First-principles data

Calculations on a B_Al center in zinc blende aluminum phosphide (F4̄3m, #216) (1-in-27 replacement) with PBEsol yield a calculated widest gap near the Fermi level of 1.380 eV and a calculated gap between filled and empty levels of 1.380 eV. Measurements on undoped AlP (F-43m) find a band gap of 2.45 eV (300 K).
Calculations on a Ge_Bi center (14-fold site) in Sr₈Bi₄OF₂ (I4/mmm, #139) (1-in-8 replacement) with r2SCAN yield a lattice constant a of 4.951 Å, a lattice constant c of 36.53 Å, a mean distance from the doped site to its 14 nearest neighbours of 3.628 Å and a change in volume per atom of -0.763 %.
With LDA, we obtain for NaLiTiF₆ (P312, #149) a formation energy of -3.40 eV/atom.
Calculations on a Pd_Au⁰ center in PdAuO₂ (P6₃/mmc, #194) (32-site supercell) with rVV10 yield a density of states within about 0.4 eV of the Fermi level of 0.590 states/eV per atom.